{"formula": "AbA-BcB-CaC-AbA-BcB-CaC stacked 6-layer MoS₂", "case": "registry given bottom first, anions in caps", "xc": "rev-vdW-DF2", "remark": "not checked against measurements", "lattice constant (fixed at the lone layer's) [Å]": 3.163, "interlayer binding energy (per interface) [meV/Å²]": 22.67, "electrostatic potential step (vacuum above minus below) [mV]": -316.6, "out-of-plane 2D polarization (positive upward) [pC/m]": -2.803}
{"formula": "O penetration into CoSi(100) (Co/Si termination)", "case": "1.3 oxygen atoms nm⁻², surface to subsurface (depth ≤ 2.15 Å), most stable site in each region", "xc": "BEEF-vdW + harmonic transition-state theory on rescaled rev-vdW-DF2 geometries and vibrations", "remark": "not checked against measurements", "log10 of the rate constant in s⁻¹ (200 °C)": -21.6, "log10 of the rate constant in s⁻¹ (300 °C)": -15.6, "log10 of the rate constant in s⁻¹ (400 °C)": -11.4}
{"formula": "Mo in place of one Co atom 0.7 Å below the Si-terminated CoSi2(111) surface", "xc": "BEEF-vdW on rescaled rev-vdW-DF2 geometries", "remark": "the same calculation in rev-vdW-DF2 missed its lab check on pure metals; the thin clean slab is slightly more stable with its upper planes slid", "substitution energy (Mo taken from solid Mo, Co returned to ferromagnetic solid Co) [eV]": 1.43}
{"formula": "the gas-phase dissociative ionization e⁻ + TeO2(OH)2 → TeO(OH)2⁺ + O + 2 e⁻", "xc": "PBE0-D3(BJ)//ωB97X-D3(BJ)", "remark": "not checked against measurements", "thermochemical threshold energy at 0 K [eV]": 11.93}
{"formula": "reaction cyclo[CH2CH2CH2CHCH2CH2CHCH]* → cod* + H* on Al-terminated θ-CuAl2(001)", "case": "cod: 1,5-cyclooctadiene", "xc": "harmonic transition-state theory on rev-vdW-DF2", "remark": "this method missed its lab check on barriers; the surface itself rearranges", "log10 of the forward rate constant in s⁻¹ (200 °C)": 1.6, "log10 of the forward rate constant in s⁻¹ (300 °C)": 3.6, "log10 of the forward rate constant in s⁻¹ (400 °C)": 5.0, "log10 of the backward rate constant in s⁻¹ (300 °C, per site at unit coverages)": 5.9}
{"formula": "an isolated pair of neutral V and Pt atoms", "case": "lowest electronic state found, head-on collision, by centre-of-mass energy", "xc": "scalar-relativistic ωB97M-V", "remark": "not checked against measurements; lacks spin-orbit coupling, which matters here", "distance of closest approach (at 1 eV) [Å]": 1.692, "distance of closest approach (at 3 eV) [Å]": 1.623, "distance of closest approach (at 10 eV) [Å]": 1.482, "distance of closest approach (at 30 eV) [Å]": 1.302, "distance of closest approach (at 100 eV) [Å]": 1.072}
{"formula": "the reaction NH3* → NH2* + H* on Mo(110) precovered with 3.6 Br per nm²", "case": "1.12 nm² cell", "xc": "optB88-vdW//rev-vdW-DF2", "remark": "the same calculation in rev-vdW-DF2 missed its lab check on clean surfaces' barriers", "activation barrier from the adsorbed reactant [eV]": 0.78, "reverse activation barrier from the separately adsorbed products [eV]": 1.55, "energy of the transition state less that on the clean surface, both relative to the gas [eV]": -0.03}
{"formula": "glassy Zn₂SiO₄", "case": "reaction Zn-O + H2O → Zn-OH + H-O of one molecule with one Zn-O bond, one representative scissile bond (1.9 Å), attacked Zn centre bound to 4 O, leaving-group O bound to 1 Si and 2 Zn at 113° and 119° to the scissile bond", "xc": "transition-state theory on r²SCAN+rVV10", "remark": "not checked against measurements; a learned potential made the glass; other bonds change too; includes the molecule's move from another atom, where it may react more easily; rough, as the saddle's unstable mode wasn't resolved; the attacked bond doesn't fully break; a higher saddle may lie on the way; no tunnelling or back reaction", "log10 of the prefactor in s⁻¹ (including the zero-point term, 25 °C)": 13.3, "log10 of the prefactor in s⁻¹ (including the zero-point term, 400 °C)": 13.3, "log10 of the prefactor in s⁻¹ (including the zero-point term, 900 °C)": 13.4}
{"formula": "P21/c monoclinic Hf₀.₅Zr₀.₅O₂ with 3.12% La and 3.12% Al cation-site substitution and 1.56% compensating O-site vacancies", "case": "no applied stress, one SQS realization with cell contents Hf₁₅Zr₁₅LaAlO₆₃", "xc": "DFT-LDA", "remark": "not checked against measurements", "energy relative to the polar Pca21 phase [meV per formula unit]": -25.0}
{"formula": "C at the coincidence interface of Ir(111) with N-terminated TiN(111)", "case": "one solute atom per 1.02 nm², matched at 16:13 surface cells, rotated by 13.9°, TiN strained by 0.8% and 0.8%", "xc": "r2SCAN meta-GGA", "remark": "this method missed its lab check; an idealized interface, with no sites tried inside the TiN", "Rice-Wang change in the work of separation per solute atom (negative if embrittling) (solute on the TiN fracture surface) [eV]": -0.11, "change in the work of separation per area (solute on the TiN fracture surface) [J/m²]": -0.02}
{"formula": "elementary step AlHCl* + * → AlCl* + H* on Ir(111)", "xc": "r²SCAN+rVV10//rev-vdW-DF2", "remark": "this method puts whole depositions too far uphill; a bond is so stretched that an adsorbate may be little more than its pieces", "reaction energy (each species adsorbed separately) [eV]": 0.12}
{"formula": "gas-phase ligand exchange SiCl4 + SiH2Cl2 → SiHCl3 + SiHCl3", "xc": "ωB97X-D3(BJ)", "Si-H distance (new bond in the product) [Å]": 1.47, "Si-H Mayer bond order (new bond in the product)": 0.94, "Si-Cl distance (new bond in the product) [Å]": 2.03, "Si-Cl Mayer bond order (new bond in the product)": 1.22, "Hirshfeld charge on the Si in the product [e]": 0.35}